Simulation summary

| crystal | space group | system | functional | defect formation energy (no ionic relaxation) [eV] | ΔM_net [Bohr magnetons] |
|---|---|---|---|---|---|
| triclinic Ba5Ti2N6 | P-1 | neutral vacant N site (VN), Wyckoff position 2i (0.24, 0.66, 0.15), N-rich limit | r2SCAN | 3.69 | 1 |
| hexagonal TiAuAl | P6_3/mmc | neutral vacant Au site (VAu), Au-rich | r2SCAN | 2.80 | 0.1 |
| monoclinic CsMn(SCN)3 | P2_1/c | neutral vacant N site (VN), 4e site (0.28, 0.59, 0.47), under N-rich conditions | r2SCAN | 3.96 | 3 |
| orthorhombic ScZr6Co2 | Immm | neutral vacant Co site (VCo), 4j site at (0.5, 0, 0.12), Co-rich conditions | r2SCAN | 1.33 | 0.0 |
| tetragonal Pu4Fe3Al16 | P4/mmm | neutral vacant Pu site (VPu), Pu-rich | r2SCAN | 3.61 | 5.4 |
| B-V2O5 | C2/c | neutral V vacancy, V-rich | r2SCAN | 16.11 | 1 |
| rhombohedral Hf2Mn3Fe | R-3m | neutral vacant Hf site (VHf), Hf-rich | r2SCAN | 3.94 | 0.4 |
| hexagonal ordered MoSe1.5S0.5 | P-6m2 | neutral vacant Se site (VSe), Wyckoff position 2g (0, 0, 0.31), Se-rich limit | r2SCAN+rVV10 | 3.11 | 0.0 |